Computed values

[AM05] GaIn3O6 [R3]: calculated widest band gap in the vicinity of the Fermi level = 1.074 eV, calculated E_LUMO − E_HOMO = 1.074 eV
[GGA-PBEsol] InScN2 [R-3m], Cd-on-Sc substitution (Cd_Sc), 1 in every 7 substituted: calculated widest band gap in the vicinity of the Fermi level = 1.876 eV, calculated E_LUMO − E_HOMO = 0.000 eV
[r²SCANh] In2Ga2P3As [R3m], Ge substituting for P (site 1 of 3), 8.33% Ge: calculated widest band gap in the vicinity of the Fermi level = 0.603 eV, calculated E_LUMO − E_HOMO = 0.000 eV
[GGA-PBE] ScGaAlN3 [P3m1], neutral N interstitial, 36-atom cell: calculated widest band gap in the vicinity of the Fermi level = 0.545 eV, calculated E_LUMO − E_HOMO = 0.544 eV
[DFT-LDA] Sn4Ge4Se7Te [Pm], neutral Se monovacancy (V_Se) (site 7 of 7), cell size N_atoms = 32: calculated widest band gap in the vicinity of the Fermi level = 0.650 eV, calculated E_LUMO − E_HOMO = 0.650 eV
[HSE06 hybrid DFT] SnSc4O8 [C2/m], neutral O monovacancy (V_O) (next to 1 Sc and 2 Sn), cell size N_atoms = 26: calculated widest band gap in the vicinity of the Fermi level = 2.615 eV, calculated E_LUMO − E_HOMO = 2.615 eV
[HSE03] Sn2S3Se, 2D form: calculated widest band gap in the vicinity of the Fermi level = 1.538 eV, calculated E_LUMO − E_HOMO = 1.538 eV
[GGA-PBE] Ge3Si3N8 [Pm], neutral Ge monovacancy (V_Ge) (site 3 of 3), cell size N_atoms = 28: calculated widest band gap in the vicinity of the Fermi level = 2.436 eV, calculated E_LUMO − E_HOMO = 0.000 eV